First-principles data

Task: estimate the PET-OMat-S (machine-learned potential) result for In2N3Y in Immm ((001) in-plane biaxial strain of +1.6%, no out-of-plane cell relaxation).
Answer: E_strain 7.995 meV atom⁻¹ and avg. in-plane stress (+ = tension) 5.506 GPa

Q: What does optB88-vdW give for Ge3Pd2Pt4 in Amm2 (remark: doubtful: it includes the strain energy of another functional's geometry)?
A: The E_f is -0.36 eV/atom.